crystal & symmetry & method & result \\
\hline
monoclinic YLu3Sb2Se2 & Cm, #8 & HSE06 & density of states within about 0.2 eV of the Fermi level 0.336 states/eV per atom \\
rhombohedral RhAl3S6 & R-3, #148 & r2SCAN+D3(BJ) & volume 17.2 Å³ per atom \\
tetragonal Nb3Ru4Cu & I4/mmm, #139 & r2SCAN+SOC & volume 15.0 Å³ per atom \\
MgNdPtGe2 & I-4m2 & r2SCAN & formation energy -0.86 eV per atom \\